CdZnTe₂ (P4̄m2, No. 115), under uniaxial strain of +1.5% in the [110] direction
functional: bond-order (force field)
elastic strain energy: 0.877 meV atom⁻¹
uniaxial stress (tension positive): 0.621 GPa